With rev-vdW-DF2, we obtain for CH3N(CH2)NH2(ads) on W(110) a smallest bond length between C of the adsorbate and W of the surface of 2.29 Å, a smallest bond length between H of the adsorbate and W of the surface of 2.13 Å, a smallest bond length between N of the adsorbate and W of the surface of 2.27 Å, a largest C-N bond length inside the adsorbate of 1.50 Å and a N–N bond length in the adsorbate of 1.46 Å.